DFT results

Compound  System  Functional  Remark  Reactant adsorption energy (negative if bound) [eV]  Final-state energy with the by-product desorbed, referenced to the isolated reactants (best site found) [eV]
amorphous SiO2 with a surface OH density of 4.1 nm⁻²  reaction O-H* + Zr(NMe2)4 → O-Zr(NMe2)3* + HNMe2 (first ligand exchange), 1.45 nm² supercell  HSE06-D3(BJ)//r2SCAN+rVV10  not checked against measurements; one patch of a glass that a learned potential made  -1.18  -2.01